DFT results

Within ωB97M-V/SMD//B3LYP-D4, the first transition state in the aqueous oxidation of the Si-Ge bond of SiH2F-GeH3 (a cluster model of SiGe) by H2O2 (3 further explicit waters, etchant at 1 mol/L, multistep oxidation; at this point: Si-O forms and 2 H transfers) is found to have a Si–Ge(leaving group) Wiberg bond index of 0.90, an IAO net charge q(Si) of the central atom of 0.97 e, an intrinsic atomic orbital (IAO) charge of the departing germanium of 0.14 e and a Wiberg bond order (WBO) of the forming silicon–oxygen bond of 0.42.
Within ωB97M-V/SMD//B3LYP-D4, transition state 2 for aqueous-phase rupture of the Si–Ge bond by H₂O in a SiH2(OH)-GeH3 cluster representing SiGe (3 further explicit waters, in pure water, associative path; at this point: Si-Ge breaks) is found to have a Si–Ge(leaving group) Wiberg bond index of 0.45, an IAO net charge q(Si) of the central atom of 1.21 e and an intrinsic atomic orbital (IAO) charge of the departing germanium of -0.23 e.
the first transition state in the aqueous cleavage of the Si-Ge bond of SiH2(OH)-Ge(SiH3)3 (a cluster model of SiGe) by OH⁻ (3 further explicit waters, etchant at 1 mol/L, direct path with no adduct; at this point: Si-O forms, Si-Ge breaks and H transfer) was studied in ωB97M-V/SMD//B3LYP-D4, where its Si–Ge(leaving group) Wiberg bond index equals 0.79, its IAO net charge q(Si) of the central atom equals 1.02 e, its intrinsic atomic orbital (IAO) charge of the departing germanium equals -0.36 e and its Wiberg bond order (WBO) of the forming silicon–oxygen bond equals 0.25.
the first intermediate in the aqueous cleavage of the Si-Ge bond of Si(OSiH3)3-GeH3 (a cluster model of SiGe under its native oxide) by water (3 further explicit waters, in pure water, associative path; at this point: adduct) was studied in ωB97M-V/SMD//B3LYP-D4, where its Si–Ge(leaving group) Wiberg bond index equals 0.87, its IAO net charge q(Si) of the central atom equals 1.53 e and its intrinsic atomic orbital (IAO) charge of the departing germanium equals 0.13 e.
Within ωB97M-V/SMD//B3LYP-D4, the intermediate in the aqueous oxidation of the Si-Ge bond of Si(GeH3)(OH)2-GeH3 (a cluster model of SiGe) by ClO⁻ (3 further explicit waters, etchant at 1 mol/L, multistep oxidation; at this point: adduct) is found to have a Si–Ge(leaving group) Wiberg bond index of 0.83, an IAO net charge q(Si) of the central atom of 1.19 e and an intrinsic atomic orbital (IAO) charge of the departing germanium of 0.12 e.
the second intermediate in the aqueous cleavage of the Si-Ge bond of Si(GeH3)3-GeH3 (a cluster model of SiGe) by F⁻ (3 further explicit waters, etchant at 1 mol/L, associative path; at this point: with the bond broken and a new group on the center) was studied in ωB97M-V/SMD//B3LYP-D4, where its Si–Ge(leaving group) Wiberg bond index equals 0.06, its IAO net charge q(Si) of the central atom equals 0.62 e, its intrinsic atomic orbital (IAO) charge of the departing germanium equals -0.32 e and its Si-F Wiberg bond order (new bond) equals 0.53.
Within ωB97M-V/SMD//B3LYP-D4, the second transition state in the aqueous oxidation of the Si-Ge bond of Si(OH)3-GeH3 (a cluster model of SiGe) by HO2⁻ (3 further explicit waters, etchant at 1 mol/L, multistep oxidation; at this point: Ge-O forms, Si-Ge breaks, O-O breaks and H transfer) is found to have a Si–Ge(leaving group) Wiberg bond index of 0.55, an IAO net charge q(Si) of the central atom of 1.68 e and an intrinsic atomic orbital (IAO) charge of the departing germanium of 0.04 e.
Within ωB97M-V/SMD//B3LYP-D4, the first intermediate in the aqueous cleavage of the Si-Ge bond of Si(OSiH3)3-GeH3 (a cluster model of SiGe under its native oxide) by HF2⁻ (3 further explicit waters, etchant at 1 mol/L, associative path; at this point: adduct) is found to have a Si–Ge(leaving group) Wiberg bond index of 0.85, an IAO net charge q(Si) of the central atom of 1.57 e, an intrinsic atomic orbital (IAO) charge of the departing germanium of 0.11 e and a Si-F Wiberg bond order (new bond) of 0.42.
the first saddle point along the reaction coordinate for Si–Ge cleavage by OH⁻ in water (SiGe modeled as a SiH3-GeH3 cluster) (3 further explicit waters, etchant at 1 mol/L, associative path; at this point: Si-O forms) was studied in ωB97M-V/SMD//B3LYP-D4, where its Si–Ge(leaving group) Wiberg bond index equals 0.99, its IAO net charge q(Si) of the central atom equals 0.48 e, its intrinsic atomic orbital (IAO) charge of the departing germanium equals 0.21 e and its Wiberg bond order (WBO) of the forming silicon–oxygen bond equals 0.14.
Within ωB97M-V/SMD//B3LYP-D4, the first activated complex in the rupture of the Si-Ge bond of the SiGe model cluster SiH(OH)2-GeH3 by the F⁻ anion in aqueous medium (3 further explicit waters, etchant at 1 mol/L, associative path; at this point: Si-F forms) is found to have a Si–Ge(leaving group) Wiberg bond index of 0.91, an IAO net charge q(Si) of the central atom of 1.28 e, an intrinsic atomic orbital (IAO) charge of the departing germanium of 0.15 e and a Wiberg bond order (WBO) of the forming silicon–fluorine bond of 0.16.
the second transition state in the aqueous oxidation of the Si-Ge bond of SiH(GeH3)(OH)-GeH3 (a cluster model of SiGe) by H2O2 (3 further explicit waters, etchant at 1 mol/L, multistep oxidation; at this point: H transfer) was studied in ωB97M-V/SMD//B3LYP-D4, where its Si–Ge(leaving group) Wiberg bond index equals 0.91, its IAO net charge q(Si) of the central atom equals 0.93 e and its intrinsic atomic orbital (IAO) charge of the departing germanium equals 0.13 e.
Within ωB97M-V/SMD//B3LYP-D4, the first intermediate species in the mechanism by which HF2⁻ splits the Si–Ge linkage of SiH2F–GeH3 (a molecular cluster model of SiGe) in water (3 further explicit waters, etchant at 1 mol/L, associative path; at this point: adduct) is found to have a Si–Ge(leaving group) Wiberg bond index of 0.94, an IAO net charge q(Si) of the central atom of 1.00 e and an intrinsic atomic orbital (IAO) charge of the departing germanium of 0.14 e.
Within ωB97M-V/SMD//B3LYP-D4, the first transition state for Si–Ge bond cleavage in SiH(GeH3)2-GeH3 (SiGe cluster model) by HF in water (3 further explicit waters, etchant at 1 mol/L, associative path; at this point: Si-F forms and 2 H transfers) is found to have a Si–Ge(leaving group) Wiberg bond index of 0.78, an IAO net charge q(Si) of the central atom of 0.45 e, an intrinsic atomic orbital (IAO) charge of the departing germanium of 0.02 e and a Wiberg bond order (WBO) of the forming silicon–fluorine bond of 0.26.
Within ωB97M-V/SMD//B3LYP-D4, the solute SiHF2-GeH3 in liquid H2O (prior to attack on the bond marked by the dash) is found to have a Si–Ge(leaving group) Wiberg bond index of 0.95, an IAO net charge q(Si) of the central atom of 1.38 e, an intrinsic atomic orbital (IAO) charge of the departing germanium of 0.19 e, an E_HOMO of -10.286 eV and a LUMO energy level (E_LUMO, potentially a diffuse state) of 1.073 eV.
Within ωB97M-V/SMD//B3LYP-D4, the first transition state for Si–Ge bond cleavage in Si(GeH3)(OH)2-GeH3 (SiGe cluster model) by H3PO4 in water (3 further explicit waters, etchant at 1 mol/L, associative path; at this point: Si-O forms) is found to have a Si–Ge(leaving group) Wiberg bond index of 0.91, an IAO net charge q(Si) of the central atom of 1.17 e, an intrinsic atomic orbital (IAO) charge of the departing germanium of 0.19 e and a Wiberg bond order (WBO) of the forming silicon–oxygen bond of 0.22.
the first activated complex in the rupture of the Si-Ge bond of the SiGe model cluster Si(GeH3)(OH)2-GeH3 by the F⁻ anion in aqueous medium (3 further explicit waters, etchant at 1 mol/L, associative path; at this point: Si-F forms) was studied in ωB97M-V/SMD//B3LYP-D4, where its Si–Ge(leaving group) Wiberg bond index equals 0.92, its IAO net charge q(Si) of the central atom equals 1.17 e, its intrinsic atomic orbital (IAO) charge of the departing germanium equals 0.18 e and its Wiberg bond order (WBO) of the forming silicon–fluorine bond equals 0.17.
the transition state in the aqueous cleavage of the Si-Ge bond of SiH2(GeH3)-GeH3 (a cluster model of SiGe) by HF with H3O⁺ (3 further explicit waters, etchant at 1 mol/L, its parts already together, direct path with no adduct; at this point: Si-F forms, Si-Ge breaks and 3 H transfers) was studied in ωB97M-V/SMD//B3LYP-D4, where its Si–Ge(leaving group) Wiberg bond index equals 0.46, its IAO net charge q(Si) of the central atom equals 0.74 e, its intrinsic atomic orbital (IAO) charge of the departing germanium equals -0.20 e and its Wiberg bond order (WBO) of the forming silicon–fluorine bond equals 0.42.
Within ωB97M-V/SMD//B3LYP-D4, the reaction intermediate for cleavage of the Si–Ge bond in SiH2(GeH3)-GeH3 (SiGe cluster model) by NH3 in aqueous solution (3 further explicit waters, etchant at 1 mol/L, direct path with no adduct; at this point: with the bond broken and a new group on the center) is found to have a Si–Ge(leaving group) Wiberg bond index of 0.09, an IAO net charge q(Si) of the central atom of 0.69 e, an intrinsic atomic orbital (IAO) charge of the departing germanium of -0.26 e and a Si-N Wiberg bond order (new bond) of 0.54.
the first transition state in the aqueous oxidation of the Si-Ge bond of SiH2(OH)-GeH3 (a cluster model of SiGe) by HO2⁻ (3 further explicit waters, etchant at 1 mol/L, multistep oxidation; at this point: Si-O forms) was studied in ωB97M-V/SMD//B3LYP-D4, where its Si–Ge(leaving group) Wiberg bond index equals 0.94, its IAO net charge q(Si) of the central atom equals 0.92 e, its intrinsic atomic orbital (IAO) charge of the departing germanium equals 0.16 e and its Wiberg bond order (WBO) of the forming silicon–oxygen bond equals 0.12.
the second transition state in the aqueous oxidation of the Si-Ge bond of SiH(GeH3)(SiH3)-GeH3 (a cluster model of SiGe) by H2O2 (3 further explicit waters, etchant at 1 mol/L, multistep oxidation; at this point: Ge-O forms, Si-Ge breaks, O-O breaks and 2 H transfers) was studied in ωB97M-V/SMD//B3LYP-D4, where its Si–Ge(leaving group) Wiberg bond index equals 0.61, its IAO net charge q(Si) of the central atom equals 0.47 e and its intrinsic atomic orbital (IAO) charge of the departing germanium equals 0.07 e.
the first transition state in the aqueous cleavage of the Si-Ge bond of Si(OSiH3)(GeH3)2-GeH3 (a cluster model of SiGe under its native oxide) by F⁻ (3 further explicit waters, etchant at 1 mol/L, associative path; at this point: Si-F forms) was studied in ωB97M-V/SMD//B3LYP-D4, where its Si–Ge(leaving group) Wiberg bond index equals 0.95, its IAO net charge q(Si) of the central atom equals 0.72 e, its intrinsic atomic orbital (IAO) charge of the departing germanium equals 0.22 e and its Wiberg bond order (WBO) of the forming silicon–fluorine bond equals 0.12.
the first intermediate in the aqueous cleavage of the Si-Ge bond of Si(GeH3)(OH)2-GeH3 (a cluster model of SiGe) by HF with HCl (3 further explicit waters, etchant at 1 mol/L, its parts already together, associative path; at this point: adduct) was studied in ωB97M-V/SMD//B3LYP-D4, where its Si–Ge(leaving group) Wiberg bond index equals 0.75, its IAO net charge q(Si) of the central atom equals 1.30 e, its intrinsic atomic orbital (IAO) charge of the departing germanium equals -0.02 e and its Si-F Wiberg bond order (new bond) equals 0.42.
the second transition state for Si–Ge bond cleavage by aqueous F⁻ in the SiGe cluster model Si(OH)3-GeH3 (3 further explicit waters, etchant at 1 mol/L, associative path; at this point: Si-Ge breaks) was studied in ωB97M-V/SMD//B3LYP-D4, where its Si–Ge(leaving group) Wiberg bond index equals 0.39, its IAO net charge q(Si) of the central atom equals 1.84 e and its intrinsic atomic orbital (IAO) charge of the departing germanium equals -0.26 e.
the third transition state for Si–Ge bond cleavage in SiH(GeH3)2-GeH3 (SiGe cluster model) by HF in water (3 further explicit waters, etchant at 1 mol/L, associative path; at this point: H transfer) was studied in ωB97M-V/SMD//B3LYP-D4, where its Si–Ge(leaving group) Wiberg bond index equals 0.04, its IAO net charge q(Si) of the central atom equals 0.77 e and its intrinsic atomic orbital (IAO) charge of the departing germanium equals -0.13 e.